DFT results

| Crystal | Symmetry | Case | Theory | Remark | Result |
|---|---|---|---|---|---|
| Co2PtNi | Pmmm | - | DFT (LDA) | - | DOS near E_F (about ±0.2 eV) 1.170 states/eV per atom; mean Fermi velocity ⟨v_F⟩ 2.785 10⁵ m/s; spin polarisation in the vicinity of the Fermi level -64.23 %; maximum local spin moment 1.618 Bohr magnetons |
| CaMnPb₂ | I4̄m2 | under biaxial strain of +2% in the (001) plane, other dimensions fixed | DFT (PBE) | - | DOS near E_F (about ±0.2 eV) 0.750 states/eV per atom; maximum local spin moment 3.743 Bohr magnetons; strain energy 5.738 meV atom⁻¹; mean in-plane stress σ_∥ (positive = tensile) 1.719 GPa |
| CoNiGeSi | P2₁ | +3.6% strain applied along the [010] axis | DFT (LDA) | - | DOS near E_F (about ±0.2 eV) 0.454 states/eV per atom; strain energy 7.579 meV atom⁻¹; uniaxial normal stress (compression negative) 5.483 GPa |
| AuGaSTe | R3m | - | AM05 | - | DOS near E_F (about ±0.2 eV) 0.135 states/eV per atom |
| rhombohedral Sb | R3̄m | -2.25% strain applied along the [11̄00] axis | WC | doubtful | DOS near E_F (about ±0.2 eV) 0.090 states/eV per atom |
| In₂AlAsSb₂ | P3m1 | (0001) biaxial strain, ε = -1.6% | DFT (PBEsol) | doubtful | DOS near E_F (about ±0.2 eV) 0.047 states/eV per atom |
| SnMoS4 | P3m1 | at 8 GPa | SCAN | - | DOS near E_F (about ±0.2 eV) 0.176 states/eV per atom |
| SmMn2Si2 | I4/mmm | -1% biaxial strain in the (001) plane | DFT (r2SCAN) | - | DOS near E_F (about ±0.2 eV) 1.304 states/eV per atom; spin polarisation in the vicinity of the Fermi level 40.24 %; maximum local spin moment 5.354 Bohr magnetons |
| ZrSi₃C₂Ge₂ | P3m1 | - | DFT (PBE) | - | DOS near E_F (about ±0.2 eV) 0.308 states/eV per atom |
| zinc-blende CoN | - | -3.6% strain applied along the [111] axis | DFT (r2SCAN) | - | DOS near E_F (about ±0.2 eV) 0.702 states/eV per atom; mean Fermi velocity ⟨v_F⟩ 4.994 10⁵ m/s; strain energy 6.985 meV atom⁻¹; uniaxial normal stress (compression negative) -6.774 GPa |
| shandite-type Ni3Sn2S2 | R-3m | at 10 GPa | rev-vdW-DF2 | - | DOS near E_F (about ±0.2 eV) 0.501 states/eV per atom |
| TaMo | Cmmm | - | DFT (PBEsol) | - | DOS near E_F (about ±0.2 eV) 0.697 states/eV per atom; mean Fermi velocity ⟨v_F⟩ 6.717 10⁵ m/s |
| PtNiGeSi | Pm | (010) biaxial strain, ε = -1% | DFT (PBE) | - | DOS near E_F (about ±0.2 eV) 0.354 states/eV per atom; strain energy 1.625 meV atom⁻¹; mean in-plane stress σ_∥ (positive = tensile) -1.791 GPa |
| FePdPt₂ | P4/mmm | - | DFT (LDA) | not the ground state | DOS near E_F (about ±0.2 eV) 1.229 states/eV per atom; mean Fermi velocity ⟨v_F⟩ 2.662 10⁵ m/s; spin polarisation in the vicinity of the Fermi level -44.40 %; maximum local spin moment 3.039 Bohr magnetons |
| CuIn₄ | I4/mmm | +1.5% strain applied along the [100] axis | DFT (PBE) | - | DOS near E_F (about ±0.2 eV) 0.397 states/eV per atom; strain energy 0.587 meV atom⁻¹; uniaxial normal stress (compression negative) 0.547 GPa |
| Nb2CuAl | Pmmm | +1% biaxial strain in the (001) plane, other dimensions held | DFT (r2SCAN) | - | DOS near E_F (about ±0.2 eV) 0.605 states/eV per atom; strain energy 3.481 meV atom⁻¹; mean in-plane stress σ_∥ (positive = tensile) 3.575 GPa |